First-principles data

Al2O3 on As-terminated In0.5Ga0.5As(001), added O atom (bonded to 1 H at 0.97 Å, 1 Ga at 1.93 Å and 1 In at 2.45 Å; 2.9 Å into the In0.5Ga0.5As from the interface) at O on As's site with added H (charge +2; 3.0 Å into the In0.5Ga0.5As from the interface) in a stack by r2SCAN ΔSCF on HSE06 geometries (remark: atoms' shifts narrowly missed their lab check; one small model of the interface; the alloy is an ordered stand-in; includes this model's interface dipole) → O 1s XPS peak shift toward higher binding energy from the average position inside the amorphous Al$_{2}$O$_{3}$ before the defect is introduced -0.49 eV